TaNbInC (space group P-6m2, no. 187) by DFT-r2SCAN => density of states N(E) averaged over approximately EF ± 0.2 eV 0.405 states/eV per atom